| compound | system | theory | remark | C_Q(¹⁷O) [MHz] |
|---|---|---|---|---|
| reduced-density amorphous InGaZnO4 (ρ = 4.75 g cm⁻³) | O atom (bonded to 1 In, 1 Ga and 1 Zn at 1.83 to 2.05 Å), no defects, quench #1 | HSE06 on r2SCAN geometries | such values missed their lab check; a learned potential made the glass | 4.68 |